Computed values

crystal, symmetry, system, theory, remark, surface energy [J/m²], observed
rhombohedral NiPt(10-10) slab, R-3m, 5.4 Å thick film, PBEsol, -, 2.29, -
orthorhombic LaSO(110) slab, Cmce, 13.4 Å thick film, r2SCAN, -, 0.97, -
tetragonal Cu₂CdGeSe₄(100) slab, -, 14.3 Å thick film, r2SCAN, doubtful: it includes the strain energy of another functional's geometry, 0.72, -
Hf2CO, R-3m, "(10-10) surface, 4.7 Å film", PBE, doubtful: it includes the strain energy of another functional's geometry, 2.29, -
2H-AlN(11-20) slab, -, 9.4 Å thick film, PBE+D3, doubtful: it includes the strain energy of another functional's geometry, 2.59, -
ZrTiNbN3, Imm2, "(010) surface, 6.6 Å film", PBEsol, -, 1.51, -
BaCuNiAs2, I-4m2, "(100) surface, 8.4 Å film", PET-OMat-S (machine-learned potential), -, 0.51, -
D022 NbGa₃(100) slab, -, 3.8 Å thick film, WC, doubtful: it includes the strain energy of another functional's geometry, 1.78, -
Fe2CoNi, P4/mmm, "(110) surface, 4.1 Å film", MEAM (force field), -, 1.95, -
MgZnTe2, R3m, "(11-20) surface, 6.6 Å film", LDA, doubtful: it includes the strain energy of another functional's geometry, 0.42, -
trigonal ordered Mg₀.₅Cd₀.₅Se(11-20) slab, P3m1, 4.3 Å thick film, PET-OMAD-S (machine-learned potential), -, 0.34, -
trigonal ordered Ga₀.₅Al₀.₅N(11-20) slab, P3m1, 7.9 Å thick film, r2SCAN, doubtful: it includes the strain energy of another functional's geometry, 2.27, -
orthorhombic ZrO₂(001) slab, Pnma, 14.5 Å thick film, SevenNet-l3i5 (machine-learned potential), -, 0.70, "ZrO2 (amorphous): mean surface energy 0.7 J/m² (surface enthalpy, derived from calorimetric data)"
orthorhombic ordered Si₀.₅Ge₀.₅O₂(100) slab, Cmmm, 12.3 Å thick film, PBE, -, 0.99, -
Sc4InN5, I4/mmm, "(110) surface, 6.8 Å film", WC, doubtful: it includes the strain energy of another functional's geometry, 1.31, -
HfMoAs2, Imm2, "(010) surface, 5.3 Å film", r2SCAN, doubtful: it includes the strain energy of another functional's geometry, 2.12, -
rhombohedral ordered In₀.₄Ga₀.₆P₀.₂As₀.₈(11-20) slab, R3m, 4.1 Å thick film, PET-OMAD-S (machine-learned potential), -, 0.52, -
tetragonal TiCd(100) slab, P4/nmm, 8.6 Å thick film, PBEsol, -, 1.36, -
tetragonal KAg₂AsO₄(100) slab, I-42m, 14.7 Å thick film, r²SCAN+D4, -, 0.51, -
tetragonal Bi₂O₂Se(101) slab, I4/mmm, 3.7 Å thick film, LDA, doubtful: it includes the strain energy of another functional's geometry, 0.54, -
FeB-type TiSi(100) slab, -, 16.3 Å thick film, PBE, -, 2.34, -
orthorhombic HfTa₂ZrNbC₅(010) slab, Imm2, 4.5 Å thick film, MACE-MPA-0 (machine-learned potential), -, 1.98, -
monoclinic Al₄GeO₈(001) slab, C2/m, 15.1 Å thick film, LDA, doubtful: it includes the strain energy of another functional's geometry, 1.89, -
wurtzite BP(10-10) slab, P6₃mc, 11.1 Å thick film, r2SCAN, doubtful: it includes the strain energy of another functional's geometry, 1.58, -